Computed values

monoclinic (P21/c) ZrO2 with Bi on 12.5% of the cation sites and compensating vacancies on 3.12% of the O sites, stress-free, one quasi-random Zr28Bi4O62 cell
functional: r²SCAN
remark: not checked against measurements
mean optical permittivity: 4.97

Ge-doped t-Hf₀.₂₅Zr₀.₇₅O₂ (P42/nmc, 3.12% Ge on cation sites), no applied stress, one SQS realization with cell contents Zr₂₄Hf₇GeO₆₄
functional: DFT-LDA
remark: not checked against measurements
mean optical permittivity: 5.48